1. ferroelectric Pca2_1 Hf0.5Zr0.5O2(111) film sandwiched between Ru(0001) electrodes under short-circuit conditions, 6 cation planes thick, ordered alloy, hcp Ru strained to fit the film, abrupt single-domain model, polarization counted from cubic fluorite, with Nb in place of the metal of the electrode's first plane at its top interface, polarized away from the top interface, at the interface that the polarization points away from: r2SCAN+rVV10 (remark: not checked against measurements) areal density of contacts from the film's Hf to the electrode's Nb 15.5 per nm², shortest length of contacts from the film's Hf to the electrode's Nb 3.08 Å, mean length of contacts from the film's Hf to the electrode's Nb 3.36 Å